DFT results

Br4KLiNa2 [Cmcm] was studied in r2SCAN+rVV10 shifted to the HSE06 gap, where its refractive index extrapolated to infinite wavelength equals 1.67, its optical dielectric constant equals 2.80, its index of refraction n for 589 nm light equals 1.70, its Δn(λ → ∞) equals 0.002, its birefringence at a wavelength of 589 nm equals 0.001 and its Abbe coefficient equals 38. Within r2SCAN+U shifted to the HSE06 gap, HfNiO6Te [P-31c] is found to have a refractive index extrapolated to infinite wavelength of 1.99, an optical dielectric constant of 3.97, an index of refraction n for 589 nm light of 2.03, a Δn(λ → ∞) of 0.118, a birefringence at a wavelength of 589 nm of 0.124 and an Abbe coefficient of 37. Bi2GaTaO7 [Imma] was studied in r2SCAN shifted to the HSE06 gap+SOC, where its refractive index extrapolated to infinite wavelength equals 2.47, its optical dielectric constant equals 6.08, its index of refraction n for 589 nm light equals 2.61, its Δn(λ → ∞) equals 0.100, its birefringence at a wavelength of 589 nm equals 0.124 and its Abbe coefficient equals 13. In experiments on Zn2GeO4 (R-3), the refractive index is 1.769 (at 589 nm, middle principal value). Within r2SCAN shifted to the HSE06 gap, Zn2GeO4 [R-3] is found to have a refractive index extrapolated to infinite wavelength of 1.74, an optical dielectric constant of 3.04, an index of refraction n for 589 nm light of 1.77, a Δn(λ → ∞) of 0.023, a birefringence at a wavelength of 589 nm of 0.024 and an Abbe coefficient of 34. C2H5N3NaO4PS [P-1] was studied in r2SCAN+rVV10 shifted to the HSE06 gap, where its refractive index extrapolated to infinite wavelength equals 1.69, its optical dielectric constant equals 2.86, its index of refraction n for 589 nm light equals 1.72, its Δn(λ → ∞) equals 0.242, its birefringence at a wavelength of 589 nm equals 0.260 and its Abbe coefficient equals 39. LiO4SiTm [Pnma] was studied in r2SCAN shifted to the HSE06 gap, where its refractive index extrapolated to infinite wavelength equals 1.69, its optical dielectric constant equals 2.87, its index of refraction n for 589 nm light equals 1.71, its Δn(λ → ∞) equals 0.021, its birefringence at a wavelength of 589 nm equals 0.022 and its Abbe coefficient equals 67. CuMoO4-III [P-1] was studied in r2SCAN shifted to the HSE06 gap, where its refractive index extrapolated to infinite wavelength equals 2.41, its optical dielectric constant equals 5.78, its index of refraction n for 589 nm light equals 2.53, its Δn(λ → ∞) equals 0.348, its birefringence at a wavelength of 589 nm equals 0.433 and its Abbe coefficient equals 14. Ba2(C2HO4)2(C2O4)·2H2O [P2_1/c] was studied in r2SCAN+rVV10 shifted to the HSE06 gap, where its refractive index extrapolated to infinite wavelength equals 1.59, its optical dielectric constant equals 2.54, its index of refraction n for 589 nm light equals 1.61, its Δn(λ → ∞) equals 0.100, its birefringence at a wavelength of 589 nm equals 0.108 and its Abbe coefficient equals 54. Within r2SCAN+rVV10 shifted to the HSE06 gap, Ag2LiNbSe4 [P-42m] is found to have a refractive index extrapolated to infinite wavelength of 2.37, an optical dielectric constant of 5.62, an index of refraction n for 589 nm light of 2.60, a Δn(λ → ∞) of 0.071, a birefringence at a wavelength of 589 nm of 0.056 and a direct optical absorption onset E_onset at 1 μm⁻¹ of 2.52 eV. Within r2SCAN+rVV10 shifted to the HSE06 gap, BaCl8IrLi2 [P-1] is found to have a refractive index extrapolated to infinite wavelength of 2.09, an optical dielectric constant of 4.38, a Δn(λ → ∞) of 0.361, a birefringence at a wavelength of 589 nm of 1.053, a direct optical absorption onset E_onset at 1 μm⁻¹ of 1.51 eV and a calculated energy difference ΔE (absorption onset minus band gap) of 0.03 eV. Al12Ba6Bi2O27 [R3] was studied in r2SCAN shifted to the HSE06 gap, where its refractive index extrapolated to infinite wavelength equals 1.76, its optical dielectric constant equals 3.10, its index of refraction n for 589 nm light equals 1.79, its Δn(λ → ∞) equals 0.015, its birefringence at a wavelength of 589 nm equals 0.014 and its Abbe coefficient equals 38. Within r2SCAN shifted to the HSE06 gap, RbAuH2 [I4/mcm] is found to have a refractive index extrapolated to infinite wavelength of 2.05, an optical dielectric constant of 4.18, an index of refraction n for 589 nm light of 2.16, a Δn(λ → ∞) of 0.005, a birefringence at a wavelength of 589 nm of 0.052 and a direct optical absorption onset E_onset at 1 μm⁻¹ of 3.34 eV. Within r2SCAN+rVV10 shifted to the HSE06 gap, Na2SrUTe4 [I-4m2] is found to have a refractive index extrapolated to infinite wavelength of 2.60, an optical dielectric constant of 6.78, an index of refraction n for 589 nm light of 2.87, a Δn(λ → ∞) of 0.061, a birefringence at a wavelength of 589 nm of 0.554 and a direct optical absorption onset E_onset at 1 μm⁻¹ of 1.50 eV. Br2CdCsI [P2_1/m] was studied in r2SCAN+rVV10 shifted to the HSE06 gap, where its refractive index extrapolated to infinite wavelength equals 1.86, its optical dielectric constant equals 3.47, its index of refraction n for 589 nm light equals 1.91, its Δn(λ → ∞) equals 0.076, its birefringence at a wavelength of 589 nm equals 0.090 and its Abbe coefficient equals 23. Cl5CoKPb [C2/c] was studied in r2SCAN+U+rVV10 shifted to the HSE06 gap, where its refractive index extrapolated to infinite wavelength equals 1.77, its optical dielectric constant equals 3.15, its index of refraction n for 589 nm light equals 1.81, its Δn(λ → ∞) equals 0.025, its birefringence at a wavelength of 589 nm equals 0.027 and its Abbe coefficient equals 26. Ba3Br2O8Te3 [Pnma] was studied in r2SCAN shifted to the HSE06 gap, where its refractive index extrapolated to infinite wavelength equals 1.91, its optical dielectric constant equals 3.65, its index of refraction n for 589 nm light equals 1.96, its Δn(λ → ∞) equals 0.053, its birefringence at a wavelength of 589 nm equals 0.058 and its Abbe coefficient equals 27. Cs2RbKV2O7 [C2/m] was studied in r2SCAN shifted to the HSE06 gap, where its refractive index extrapolated to infinite wavelength equals 1.78, its optical dielectric constant equals 3.15, its index of refraction n for 589 nm light equals 1.81, its Δn(λ → ∞) equals 0.096, its birefringence at a wavelength of 589 nm equals 0.102 and its Abbe coefficient equals 31. Within r2SCAN shifted to the HSE06 gap, FrGaH3 [C2/m] is found to have a refractive index extrapolated to infinite wavelength of 1.84, an optical dielectric constant of 3.40, an index of refraction n for 589 nm light of 1.90, a Δn(λ → ∞) of 0.103, a birefringence at a wavelength of 589 nm of 0.132 and an Abbe coefficient of 19. C7H10N2O6 [P2_1] was studied in r2SCAN+rVV10 shifted to the HSE06 gap, where its refractive index extrapolated to infinite wavelength equals 1.63, its optical dielectric constant equals 2.64, its index of refraction n for 589 nm light equals 1.65, its Δn(λ → ∞) equals 0.204, its birefringence at a wavelength of 589 nm equals 0.216 and its Abbe coefficient equals 47. Within r2SCAN+rVV10 shifted to the HSE06 gap, GeSnTe2 [R3m] is found to have a refractive index extrapolated to infinite wavelength of 4.38, an optical dielectric constant of 19.2, an index of refraction n for 589 nm light of 5.62, a Δn(λ → ∞) of 0.053, a birefringence at a wavelength of 589 nm of 0.873 and a direct optical absorption onset E_onset at 1 μm⁻¹ of 1.33 eV. Within r2SCAN shifted to the HSE06 gap, Ba4MnPu3O12 [Fmm2] is found to have a refractive index extrapolated to infinite wavelength of 2.21, an optical dielectric constant of 4.90, an index of refraction n for 589 nm light of 2.35, a Δn(λ → ∞) of 0.144, a birefringence at a wavelength of 589 nm of 0.180 and a direct optical absorption onset E_onset at 1 μm⁻¹ of 2.63 eV. Sr4AsBr5 [C2/m] was studied in r2SCAN+rVV10 shifted to the HSE06 gap, where its refractive index extrapolated to infinite wavelength equals 1.94, its optical dielectric constant equals 3.76, its index of refraction n for 589 nm light equals 2.04, its Δn(λ → ∞) equals 0.040, its birefringence at a wavelength of 589 nm equals 0.085 and its direct optical absorption onset E_onset at 1 μm⁻¹ equals 2.63 eV. CuO2SeSr2 [P4/mmm] was studied in r2SCAN shifted to the HSE06 gap, where its refractive index extrapolated to infinite wavelength equals 2.33, its optical dielectric constant equals 5.44, its index of refraction n for 589 nm light equals 2.64, its Δn(λ → ∞) equals 0.279, its birefringence at a wavelength of 589 nm equals 0.532 and its direct optical absorption onset E_onset at 1 μm⁻¹ equals 2.46 eV. AuI2Na [R-3m] was studied in r2SCAN shifted to the HSE06 gap+SOC, where its refractive index extrapolated to infinite wavelength equals 1.91, its optical dielectric constant equals 3.67, its index of refraction n for 589 nm light equals 1.98, its Δn(λ → ∞) equals 0.391, its birefringence at a wavelength of 589 nm equals 0.446 and its Abbe coefficient equals 20. C3H5F6FeN4O3P [P-1] was studied in r2SCAN+rVV10 shifted to the HSE06 gap, where its refractive index extrapolated to infinite wavelength equals 1.84, its optical dielectric constant equals 3.39, its index of refraction n for 589 nm light equals 1.96, its Δn(λ → ∞) equals 0.256, its birefringence at a wavelength of 589 nm equals 0.358 and its Abbe coefficient equals 8.3. Ag2HfBr6 [R-3] was studied in r2SCAN+rVV10 shifted to the HSE06 gap, where its refractive index extrapolated to infinite wavelength equals 2.12, its optical dielectric constant equals 4.51, its index of refraction n for 589 nm light equals 2.22, its Δn(λ → ∞) equals 0.005, its birefringence at a wavelength of 589 nm equals 0.011 and its Abbe coefficient equals 15. C10H10Cl4CuN2S [P-1] was studied in r2SCAN+rVV10 shifted to the HSE06 gap, where its refractive index extrapolated to infinite wavelength equals 1.82, its optical dielectric constant equals 3.33, its index of refraction n for 589 nm light equals 1.88, its Δn(λ → ∞) equals 0.268, its birefringence at a wavelength of 589 nm equals 0.302 and its Abbe coefficient equals 18. SrNdAgSe2S [Cmcm] was studied in r2SCAN+rVV10 shifted to the HSE06 gap, where its refractive index extrapolated to infinite wavelength equals 2.57, its optical dielectric constant equals 6.60, its index of refraction n for 589 nm light equals 2.78, its Δn(λ → ∞) equals 0.064, its birefringence at a wavelength of 589 nm equals 0.100 and its direct optical absorption onset E_onset at 1 μm⁻¹ equals 2.58 eV. CaO6Pb2Te [P2_1/c] was studied in r2SCAN shifted to the HSE06 gap, where its refractive index extrapolated to infinite wavelength equals 2.15, its optical dielectric constant equals 4.64, its index of refraction n for 589 nm light equals 2.22, its Δn(λ → ∞) equals 0.042, its birefringence at a wavelength of 589 nm equals 0.049 and its Abbe coefficient equals 24. FeGeK2Te4 [I-42m] was studied in r2SCAN+rVV10 shifted to the HSE06 gap, where its refractive index extrapolated to infinite wavelength equals 2.85, its optical dielectric constant equals 8.13, its index of refraction n for 589 nm light equals 2.72, its Δn(λ → ∞) equals 1.007, its birefringence at a wavelength of 589 nm equals 0.288 and its direct optical absorption onset E_onset at 1 μm⁻¹ equals 1.50 eV. Within r2SCAN+rVV10 shifted to the HSE06 gap, C11H15N5S [P-1] is found to have a refractive index extrapolated to infinite wavelength of 1.76, an optical dielectric constant of 3.09, an index of refraction n for 589 nm light of 1.79, a Δn(λ → ∞) of 0.274, a birefringence at a wavelength of 589 nm of 0.303 and an Abbe coefficient of 29. Within r2SCAN shifted to the HSE06 gap+SOC, HfNa2PbTe4 [P2/m] is found to have a refractive index extrapolated to infinite wavelength of 3.27, an optical dielectric constant of 10.7, an index of refraction n for 589 nm light of 4.32, a Δn(λ → ∞) of 0.608, a birefringence at a wavelength of 589 nm of 2.236 and a direct optical absorption onset E_onset at 1 μm⁻¹ of 0.98 eV.